First-principles data

formula & case & method & average DOS within approximately ±0.2 eV of the Fermi level [states/eV per atom] & average vF [10⁵ m/s] & elastic strain energy [meV atom⁻¹] & average of the two in-plane principal stresses (tension taken as positive) [GPa] \\
\hline
Heusler LuAu2In & ε_biax = +3% in the (001) plane, all other strains zero & GGA-PBE & 0.435 & 8.830 & 20.03 & 5.073 \\